Computed values

Crystal, Symmetry, Method, Enthalpy of formation [eV/atom]
tetragonal TiTaCu, P4/nmm, DFT-r2SCAN, -0.1